DFT results

[AM05] Ge4Zr3 (Cmcm), biaxially strained by +2% in the (100) plane: D(E) averaged from about 0.4 eV below to about 0.4 eV above EF = 0.431 states/eV per atom
[PET-MAD-S 1.6 (machine-learned potential)] N3NbPb2 (C2/c): volume per atom = 18.3 A^3/atom